Computed values

TbPo (space group Fm-3m)
functional: r²SCAN+rVV10
E_f: -1.17 eV atom⁻¹

Pd6Cu2Sn (space group C2/m)
functional: DFT (r2SCAN)
E_f: -0.25 eV atom⁻¹

Cs3Cu2Cl5 (space group Pnma)
functional: r²SCAN+rVV10
E_f: -1.67 eV atom⁻¹

YHfAl4 (space group F-43m)
functional: DFT (r2SCAN)
E_f: -0.50 eV atom⁻¹